Simulation summary

compound  symmetry  case  theory  remark  theoretical band gap E$_g$ [eV]
Cs$_3$Rb$_2$CuBiSb  #160  -  PBE0  -  1.83
TlRhS$_2$  #160  -  r2SCAN+rVV10  doubtful: the gap is so narrow that the bands may be crossed or inverted  0.04
HfTiZr2O2  P1  at 3 GPa  HSE03  -  0.00
BiCl$_5$  #194  -  rev-vdW-DF2  -  0.00
MgCd$_3$STe$_3$  #160  -  TPSSh  -  1.29
CaSnNb2O8  I-4m2  -  HSE06  -  3.74
C$_{26}$H$_{16}$S$_2$  #13  -  vdW-DF-cx  -  2.43
MgHg$_2$ZnTe$_4$  #115  -  PBEsol  -  0.33